According to r2SCAN with half a core hole, the O atom (of those within 4 Å) whose 1s level changes most at an O vacancy (charge 0) in am-In$_{2}$O$_{3}$ (remark: such values missed their lab check; a learned potential made the glass; most sites may ionize in a larger cell; some sites aren't minima in HSE06; some sites include a lasting rearrangement of the glass) has a shift in the centre of gravity of the O K-edge absorption with respect to the same atom in the absence of the defect, mean across 12 sites of -0.12 eV, a first-moment (centroid) shift ΔE of the O K-edge absorption versus the same atom in the defect-free host, lowest of 12 sites of -0.55 eV, an O K-edge XANES centroid shift vs. the same atom without the defect (max of 12 sites) of 0.46 eV, an O K-edge NEXAFS centroid shift scatter (1σ, N = 12 sites) of 0.27 eV, a shift of the centroid of the O K-edge absorption (relative to the same atom without the defect, mean over the 5 sites where it's bonded to 3 In) of -0.18 eV and a shift of the centroid of the O K-edge absorption (relative to the same atom without the defect, mean over the 7 sites where it's bonded to 4 In) of -0.08 eV.
According to LAK with a full core hole on r2SCAN geometries, a hydroxyl's O at interstitial H (charge +1) in amorphous In-Ga oxide (In:Ga = 3:1) (remark: such values missed their lab check; a learned potential made the glass; some sites aren't minima in HSE06; some sites include a lasting rearrangement of the glass) has a shift in the centre of gravity of the O K-edge absorption with respect to the same atom in the absence of the defect, mean across 16 sites of 1.00 eV, a first-moment (centroid) shift ΔE of the O K-edge absorption versus the same atom in the defect-free host, lowest of 16 sites of 0.69 eV, an O K-edge XANES centroid shift vs. the same atom without the defect (max of 16 sites) of 1.51 eV, an O K-edge NEXAFS centroid shift scatter (1σ, N = 16 sites) of 0.23 eV, a mean O K-edge XAS centroid shift for the 4 sites bonded to 2 In and 1 Ga, relative to the same atom in the defect-free structure of 0.96 eV and a shift of the centroid of the O K-edge absorption (relative to the same atom without the defect, mean over the 9 sites where it's bonded to 3 In) of 1.03 eV.
According to r2SCAN with half a core hole, the O atom (of those within 4 Å) whose 1s level changes most at an O vacancy (charge 0) in amorphous phase of In-Ga-Zn-O with 1:1:2 cation stoichiometry (remark: such values missed their lab check; a learned potential made the glass; some sites may ionize in a larger cell; some sites aren't minima in HSE06; some sites include a lasting rearrangement of the glass) has a shift in the centre of gravity of the O K-edge absorption with respect to the same atom in the absence of the defect, mean across 16 sites of -0.07 eV, a first-moment (centroid) shift ΔE of the O K-edge absorption versus the same atom in the defect-free host, lowest of 16 sites of -0.40 eV, an O K-edge XANES centroid shift vs. the same atom without the defect (max of 16 sites) of 0.66 eV and an O K-edge NEXAFS centroid shift scatter (1σ, N = 16 sites) of 0.24 eV.
According to r2SCAN with half a core hole, the O atom (of those within 4 Å) whose 1s level changes most at an O vacancy (charge 0) in amorphous phase of In-Ga-Zn-O with 4:1:1 cation stoichiometry (remark: such values missed their lab check; a learned potential made the glass; some sites may ionize in a larger cell; some sites aren't minima in HSE06; some sites include a lasting rearrangement of the glass) has a shift in the centre of gravity of the O K-edge absorption with respect to the same atom in the absence of the defect, mean across 12 sites of -0.20 eV, a first-moment (centroid) shift ΔE of the O K-edge absorption versus the same atom in the defect-free host, lowest of 12 sites of -0.47 eV, an O K-edge XANES centroid shift vs. the same atom without the defect (max of 12 sites) of 0.07 eV and an O K-edge NEXAFS centroid shift scatter (1σ, N = 12 sites) of 0.20 eV.
According to r2SCAN with half a core hole, the O atom (of those within 4 Å) whose 1s level changes most at an O vacancy (charge +2) in amorphous phase of In-Ga-Zn-O with 3:1:1 cation stoichiometry (remark: such values missed their lab check; a learned potential made the glass; some sites aren't minima in HSE06; some sites include a lasting rearrangement of the glass) has a shift in the centre of gravity of the O K-edge absorption with respect to the same atom in the absence of the defect, mean across 16 sites of -0.08 eV, a first-moment (centroid) shift ΔE of the O K-edge absorption versus the same atom in the defect-free host, lowest of 16 sites of -0.39 eV, an O K-edge XANES centroid shift vs. the same atom without the defect (max of 16 sites) of 0.19 eV, an O K-edge NEXAFS centroid shift scatter (1σ, N = 16 sites) of 0.18 eV, a mean O K-edge XAS centroid shift for the 3 sites bonded to 2 In and 1 Ga, relative to the same atom in the defect-free structure of -0.11 eV and a shift of the centroid of the O K-edge absorption (relative to the same atom without the defect, mean over the 3 sites where it's bonded to 3 In) of -0.26 eV.
At the r2SCAN with half a core hole level, the O atom (of those within 4 Å) whose 1s level changes most at an O vacancy (charge +2) in amorphous In-Ga oxide (In:Ga = 1:1) (remark: such values missed their lab check; a learned potential made the glass; some sites include a lasting rearrangement of the glass) shows a shift in the centre of gravity of the O K-edge absorption with respect to the same atom in the absence of the defect, mean across 16 sites of -0.06 eV, a first-moment (centroid) shift ΔE of the O K-edge absorption versus the same atom in the defect-free host, lowest of 16 sites of -0.62 eV, an O K-edge XANES centroid shift vs. the same atom without the defect (max of 16 sites) of 0.48 eV, an O K-edge NEXAFS centroid shift scatter (1σ, N = 16 sites) of 0.30 eV, a mean O K-edge XAS centroid shift for the 4 sites bonded to 2 In and 1 Ga, relative to the same atom in the defect-free structure of -0.06 eV and a mean O K-edge XAS centroid shift for the 6 sites bonded to 1 In and 2 Ga, relative to the same atom in the defect-free structure of 0.08 eV.
At the r2SCAN with a full core hole level, a hydroxyl's O at interstitial H (charge +1) in amorphous phase of In-Ga-Zn-O with 2:1:1 cation stoichiometry (remark: such values missed their lab check; a learned potential made the glass; some sites aren't minima in HSE06; some sites include a lasting rearrangement of the glass) shows a shift in the centre of gravity of the O K-edge absorption with respect to the same atom in the absence of the defect, mean across 16 sites of 0.98 eV, a first-moment (centroid) shift ΔE of the O K-edge absorption versus the same atom in the defect-free host, lowest of 16 sites of 0.72 eV, an O K-edge XANES centroid shift vs. the same atom without the defect (max of 16 sites) of 1.25 eV and an O K-edge NEXAFS centroid shift scatter (1σ, N = 16 sites) of 0.16 eV.
At the r2SCAN with half a core hole level, the O atom (of those within 4 Å) whose 1s level changes most at an O vacancy (charge +2) in amorphous In-Zn oxide (In:Zn = 1:1) (remark: such values missed their lab check; a learned potential made the glass; some sites aren't minima in HSE06; some sites include a lasting rearrangement of the glass) shows a shift in the centre of gravity of the O K-edge absorption with respect to the same atom in the absence of the defect, mean across 16 sites of -0.07 eV, a first-moment (centroid) shift ΔE of the O K-edge absorption versus the same atom in the defect-free host, lowest of 16 sites of -0.61 eV, an O K-edge XANES centroid shift vs. the same atom without the defect (max of 16 sites) of 0.44 eV, an O K-edge NEXAFS centroid shift scatter (1σ, N = 16 sites) of 0.25 eV, a mean O K-edge XAS centroid shift for the 6 sites bonded to 2 In and 2 Zn, relative to the same atom in the defect-free structure of -0.06 eV and a mean O K-edge XAS centroid shift for the 4 sites bonded to 3 In and 1 Zn, relative to the same atom in the defect-free structure of -0.03 eV.